With r2SCAN, we obtain for Sn substituting for Ge in Pt2GeSi [Pmma] (1 in 8) a lattice parameter a of 4.970 angstrom, a unit-cell edge length b of 4.971 angstrom, a c lattice constant of 5.025 angstrom, an average distance from the dopant site to its 6 nearest neighbors of 2.649 angstrom and a ΔV/V (per-atom volumes) of 1.492 %.
With PET-OMat-S (machine-learned potential), we obtain for ZrTi5N6 [C2/m] an atomic volume of 10.1 Å³ per atom.
With r2SCAN+D3(BJ), we obtain for the point defect Hg_{Ga} (next to 1 Ga and 3 Se) in ordered GaSe0.5S0.5 [P-6m2] (sublattice concentration 1/16) (remark: doubtful: it includes the strain energy of another functional's geometry) a substitution energy of 2.03 eV.
Calculations on a sheet of CdI2-type FeBr2 (2 ML) with LDA yield a net magnetization of 1.33 μB/atom.